Calculated properties

Formula; Space group; System; Method; Remark; Highest-frequency Γ mode without LO–TO splitting [1/cm]
Ga₃TeSe₂; Cm, no. 8; (001) plane strained biaxially by +1%, remaining dimensions unchanged; PET-OMAD-S+D3(BJ) (machine-learned potential); without LO-TO splitting; 295
VPt3; Pm-3m; +3% uniaxial strain along [001], other dimensions held; CHGNet 0.3.0 (machine-learned potential); without LO-TO splitting; 115
CsZnAs; C2/m; at 1 GPa; DFT (r2SCAN); without LO-TO splitting; 272
MnIn; P6/mmm, no. 191; ε_[112̄0] = -1%, uniaxial; DFT (r2SCAN); without LO-TO splitting; 256
NbRhPb; F4̄3m, no. 216; -; DFT (LDA); without LO-TO splitting; 213
TaNi₃; Pm3̄n, no. 223; -; DFT-PBEsol; without LO-TO splitting; 377
Ga₃Al₂N₂Sb₃; R3m, no. 160; -; DFT (r2SCAN); without LO-TO splitting; 694
lithium indium oxide; I4₁/amd, no. 141; -; DFT-PBEsol; without LO-TO splitting; 544
MnCoNi₄; Pmm2, no. 25; -; DFT (r2SCAN); without LO-TO splitting; 278
CoI₃; R3̄, no. 148; pressurized to 6 GPa; r2SCAN+rVV10; without LO-TO splitting; 263
Mg₂PbGeN₄; Pmn2₁, no. 31; keeping the Mg₂SnGeN₄ lattice; DFT-PBEsol; without LO-TO splitting; 730
RhPdAg4; Pmmm; -; SevenNet-0 (machine-learned potential); without LO-TO splitting; 181
lithium aluminum disulfide; R3̄m, no. 166; -; DFT (r2SCAN); without LO-TO splitting; 607
InGa4N5; Imm2; -; DFT (r2SCAN); without LO-TO splitting; 690
ordered MgTe₀.₂₅Se₀.₇₅; Pm3̄m, no. 221; -2% isotropic strain within the (111) plane; PET-OMat-S (machine-learned potential); without LO-TO splitting; 278
Zr₂Sn₂PtS₁₀; P3̄m1, no. 164; -; PET-OMat-S+D3(BJ) (machine-learned potential); without LO-TO splitting; 364